{"formula": "wurtzite AlN co-doped with In (12.5% of cation sites) and Y (12.5% of cation sites)", "case": "stress-free, one quasi-random Al36In6Y6N48 cell, single domain", "xc": "r2SCAN meta-GGA", "remark": "not checked against measurements", "piezoelectric constant e33 [C/m²]": 1.65, "piezoelectric constant e31 [C/m²]": -0.67, "piezoelectric constant e15 [C/m²]": -0.38, "piezoelectric constant e31,f of a clamped film [C/m²]": -1.31}
{"formula": "wurtzite AlN alloyed with La at 16.7% of the cation sites", "case": "(0001) film at +2% biaxial strain, one quasi-random Al40La8N48 cell, single domain", "xc": "DFT-LDA", "remark": "not checked against measurements", "piezoelectric constant e33 [C/m²]": 1.73, "piezoelectric constant e31 [C/m²]": -0.57, "piezoelectric constant e15 [C/m²]": -0.49, "piezoelectric constant e31,f of a clamped film [C/m²]": -1.25}